We ran r2SCAN+rVV10 on Si0.5Ge0.5(100)-(2×1), with one H on each dimer atom, after replacing 3.3 H per nm² by Cl (1.23 nm² cell) (remark: from a provisional projection; one random arrangement of the alloy) and found that its average ICOHP per intact back bond to Ge or Si prior to modification, for surface Si subsequently coordinated by 1 added Cl is -5.32 eV and its mean ICOHP of the unbroken Si–Ge and Si–Si backbonds after surface modification (surface Si bound to 1 of the added Cl atoms) is -5.29 eV.